* InP, N–O complex (NP–OP), charge -1, atom: O with 3 In at 2.16 to 2.19 Å, part of the defect: DFT-r2SCAN QTAIM atomic charge of O in the ground state -1.12 e
* aqueous conversion of [Cd(CH2N5)2(H2O)4] (distorted octahedral, singlet, ligand bound by 2 ring N) to [Cd(CH2N5)2(H2O)2] (tetrahedral, singlet, ligand bound by 2 ring N), balanced by liquid water; ligand, in any protonation state: 5-aminotetrazolate: ωB97M-V/SMD//B3LYP-D4 with no outer waters (remark: not checked against measurements) standard free energy change ΔG° at 25 °C 9.2 kJ mol⁻¹
* polar orthorhombic (Pca21) ZrO2 with Ho on 6.25% of the cation sites and compensating vacancies on 1.56% of the O sites, stress-free, one quasi-random Zr30Ho2O63 cell, single domain, axis 1 the long one and 3 along the polarization as counted from fluorite: r2SCAN+rVV10 clamped-ion piezoelectric stress constant e33 0.61 C/m2, relaxed-ion minus clamped-ion piezoelectric constant e33 -2.13 C/m2, clamped-ion C33 416 GPa
* the aqueous cleavage of the Si-O bond of SiF3-OGa(OH)2(H2O) (a cluster model of a silicate of Ga) by OH⁻, 3 further explicit waters, etchant at 1 mol/L, associative path: ωB97M-V/SMD//B3LYP-D4 (remark: this method missed its lab check; includes the metal's uptake of water; the metal may hold too few waters; forms with a further bridge, which can be much lower, were left out) ΔE_el(separated reactants → reactant complex) -144.1 kJ mol⁻¹, electronic energy of the first transition state (Si-O bond formation) relative to the separated reactants -138.1 kJ mol⁻¹, first-intermediate (adduct) electronic energy relative to the free reactants -147.1 kJ mol⁻¹, ΔE(TS2, H transfer) relative to separated reactants -133.2 kJ mol⁻¹, electronic energy change on forming the second intermediate (an adduct) from the isolated reactants -167.4 kJ mol⁻¹, electronic energy ΔE of the third TS (transfer of H) measured from the isolated reactants -144.5 kJ mol⁻¹
* MgO (space group Fm-3m), N on O's site next to N on O's site, charge +2, D2h symmetry, atom: one of the defect's two N, with 1 N and 4 Mg as neighbours: DFT-r2SCAN ω_E (stiffest axis, all other atoms clamped) 939 cm^-1, ν̃_E (intermediate-stiffness axis, all other atoms fixed) 606 cm^-1, ν̃_E (softest axis, all other atoms fixed) 386 cm^-1
* β-ZrF4(100) with one added ZrF4 unit, ligand transfer F* + HBr → Br* + HF, which hands Br to the added Zr atom (originally bonded to 6 F), 1.54 nm² cell: HSE06-D3(BJ)//r2SCAN+rVV10 (remark: r2SCAN+rVV10 missed its lab check on barriers; a more strongly bound state lies off this path) E_a,overall (largest rise from any state to a later one, incl. desorption) 0.68 eV
* hydroxylated β-Ga2O3(010), with 5.8 terminal OH and 5.8 bridging OH per nm², C atom (in C2H6GaO; bonded to 3 H and Ga) of the adsorbed product of the step O-GaMe2* + N2O → O-GaMe(OMe)* + N2 (earlier: GaMe3 binds at O-H and loses Me as CH4), coverage 0.73 per nm²: PBEsol ΔSCF on r2SCAN+rVV10 geometries (remark: not checked against measurements; the product may have lower forms) chemical shift ΔE_b of the C 1s core level relative to C with 3 H and one Ga as bonded neighbours in an isolated Ga(CH3)3 molecule 0.01 eV
* Ga on Al's site near the interface of Al2O3 on GaN(0001), 2.8 Å into the amorphous Al2O3 from interface 1, the Ga face, (0001), of GaN against Al2O3, at a site bonded to 6 O: TASK (remark: one site in one model; shallow levels aren't counted) stable charge state q for E_F anywhere in the GaN band gap 0.00 e